First-principles data

Q: What does DFT (PBEsol) give for MnAgCu2 (R-3m, no. 166)?
A: The magnetic moment is 0.0 μB/atom.

Task: estimate the WC result for Ca3CePd4 (P4/mmm).
Answer: magnetic moment 0.1 μB/atom

Task: estimate the DFT (r2SCAN) result for RuRhCo (P3m1, no. 156).
Answer: magnetic moment 0.8 μB/atom

Task: estimate the DFT (r2SCAN) result for IrRhCoCu (P3m1, no. 156) (spins up-up-down-down).
Answer: magnetic moment 0.0 μB/atom